| compound | symmetry | method | CIELAB lightness L* | redness (a*) | yellowness (b*) | chroma C* |
|---|---|---|---|---|---|---|
| La$_3$Ga$_{11}$ | Immm, orthorhombic | r2SCAN | 84 | 1 | 1 | 2 |